First-principles data

We ran RPBE//r²SCAN+rVV10 on the ligand transfer F* + BCl3 → Cl* + BFCl2, which hands Cl to a top Al atom (originally bonded to 2 O and 2 F) on amorphous Al2O3 with 7.2 F per nm² (1.11 nm² cell) (remark: r2SCAN+rVV10 missed its lab check on barriers; a barrierless path may exist; a lower path may exist; one patch of a glass that a learned potential made; the surface is metastable, as it has a lower form) and found that its ΔE‡ relative to the adsorbed state is 0.32 eV, its transition-state energy relative to the separated reactants is 0.48 eV, its reverse activation energy from the adsorbed products is 0.70 eV and its E_a,overall (largest rise from any state to a later one, incl. desorption) is 0.48 eV.